Computed values

| Formula | System | Functional | Remark | Result |
|---|---|---|---|---|
| initially bare GaAs(110) surface at HCl coverage of 0.7 nm⁻² | 1.35 nm² cell | r2SCAN+rVV10 | - | mean Bader charge before modification of surface As bonded to 1 H of the added atoms -0.63 e; mean Bader charge of surface As bonded to 1 added H, after modification -0.30 e; avg. As-Ga back bond length, surface before modification, intact bonds, surface As with 1 added H 2.435 Å; ⟨d(As–Ga)⟩ of the intact back bonds after modification for surface As bonded to 1 of the added H atoms 2.473 Å |
| shorted capacitor of polar (Pca21) Hf0.5Zr0.5O2 (001) on Ti-ended TiN(111) and under Pd(111) | 8 cation planes thick, ordered alloy, rock-salt TiN and fcc Pd strained to fit the film, abrupt single-domain model, polarization counted from cubic fluorite, at the top electrode | spin-polarized r2SCAN+rVV10 on geometries relaxed without spin | the same calculation in r2SCAN+rVV10 missed its lab check; the top electrode is strained by up to 5.4%; includes any change in the interface's bonding | ΔΦ$_{B}$ for electrons (P away from electrode − P toward electrode) -1.30 eV |
| Ga:ZrO$_{2}$ in the antipolar Pbca phase, 6.25 cation% Ga, with compensating V_O on 1.56% of O sites | clamped to the polar phase's (001) plane at -2% biaxial strain, in its own lowest orientation, one quasi-random Zr30Ga2O63 cell | r2SCAN | not checked against measurements | pseudocubic lattice parameter, shortest axis 4.960 Å; intermediate pseudocubic lattice parameter 5.175 Å; longest pseudocubic lattice constant 5.256 Å |
| gaseous HfCl2(OMe) | name: dichloro(methoxo)hafnium | binary-encounter-Bethe (BEB) theory on G0W0 levels//ωB97X-D3(BJ) | not checked against measurements | total electron-impact ionization cross section at the peak 16.2 Å²; position of the maximum in the electron ionisation cross-section 71 eV |
| Si(100)-(2×1), with one OH and one H on each dimer, and every OH on the same side of the row | C atom (bonded to 3 H and B; one of 3 alike) of intact adsorbed BMe3, coverage 0.85 per nm² | r2SCAN+rVV10 | the surface is metastable, as it has a lower form | shortest C–H bond length 1.09 Å; longest C–H bond 1.10 Å; carbon–boron bond length 1.61 Å; z − z(top heavy atom of the adsorbate-free surface) 1.0 Å |
| Eu-doped polar orthorhombic Hf$_{0.5}$Zr$_{0.5}$O$_{2}$ (Pca2₁) with Eu on 6.25% of cation sites and charge-compensating vacancies on 1.56% of O sites | stress-free, one quasi-random Hf15Zr15Eu2O63 cell, uniform polarization reversal with the polar and spacer layers swapping roles | r2SCAN+rVV10 | not checked against measurements | barrier height for polarization switching 49.1 meV per formula unit; energy difference between the reversed and initial states at fixed dopant positions 19.9 meV per formula unit; spontaneous polarization P$_{s}$ (half the switched charge along c) 48.3 μC/cm2 |
| clean Mo(110) | band of the C-H stretch of CH bonded to two C and N (2 modes per cell) at the reacting site after the step SiH3(NiPr2) → SiH3* + NiPr2*, 1.1 nm² cell | rev-vdW-DF2 | not checked against measurements; the product may have lower forms | surface-normal component of the infrared intensity per cell 77 km/mol |
| reaction RhCp(CO)* → Rh(CO)* + (Cp)* on Rh(111) | - | harmonic transition-state theory on RPBE//rev-vdW-DF2 | an adsorbate's ring lies on the surface, and has nearly left its metal; DFT didn't follow the whole path | decadic logarithm of the forward rate coefficient in s⁻¹ at 200 °C 9.3; decadic logarithm of the forward rate coefficient in s⁻¹ at 300 °C 10.0; decadic logarithm of the forward rate coefficient in s⁻¹ at 400 °C 10.5 |